According to r2SCAN, Cd4Se2STe (space group Pmm2) (-1.5% uniaxial strain parallel to [100]) has an electron effective mass of 0.10 m_e.
At the rSCAN level, GaAlPAs (space group Pmm2) (-2.4% uniaxial strain along [010], other dimensions held) shows a computed smallest direct gap of 1.561 eV.
At the SevenNet-0 (machine-learned potential) level, TiRu2IrO8 (space group P2/m) shows a bulk modulus of 232 GPa.
At the PBEsol level, Ti2SnO6 (space group C2) shows a mean distance from the Ti site to its 4 nearest neighbours of 1.806 Å.
At the PBEsol level, MgInTe2I (space group P2/m) (same cell size and shape as MgInSe2I) shows a density of states within about 0.2 eV of the Fermi level of 0.224 states/eV per atom.
At the PET-OMAD-S (machine-learned potential) level, Ga2ScInN4 (space group R3m) shows a formation energy of -0.52 eV/atom.
At the PBE level, BiSn (space group Fm-3m) (+2% [110] uniaxial strain, lateral dimensions fixed) shows an energy relative to the unstrained cell of 2.633 meV/atom and a uniaxial stress, positive in tension of 1.338 GPa.
According to PET-MAD-S 1.6 (machine-learned potential), MgZnSSe (space group R3m) (remark: without LO-TO splitting) has a highest zone-center phonon of 345 cm-1.